First-principles data

[r2SCAN+rVV10] SiCl4 adsorbed on fluorinated MgO(111), with 13.1 bridging F per nm², non-dissociative adsorption, θ = 1.09 nm⁻²: shortest nonbonded Cl···Mg distance between adsorbate Cl and surface Mg = 3.84 angstrom, largest change in d(Si–Cl) from the free to the adsorbed molecule = 0.001 angstrom